Calculated properties

bare Al(111), surface Al atom (bonded to 8 Al, and to F of the adsorbate; 0.3 Å above the adsorbate-free surface's top heavy atom; one of 2 alike) beside the adsorbed product of the step WF6 → WF5* + F*, coverage 0.91 per nm² | r2SCAN on r2SCAN+rVV10 geometries (remark: the product may have lower forms) | ground-state q_Bader(Al) 0.97 e | Bader charge on core-ionised Al, counting the hole's positive charge -0.27 e | range (max − min) of Al 2p3/2 shifts over like atoms in the initial-state approximation 0.15 eV